At the SevenNet-l3i5 (machine-learned potential) level, Zr$_6$CO$_5$ (P4/mmm) shows a wavenumber of the lowest-lying optical phonon at the Brillouin zone centre (negative if imaginary) of 51.35 1/cm.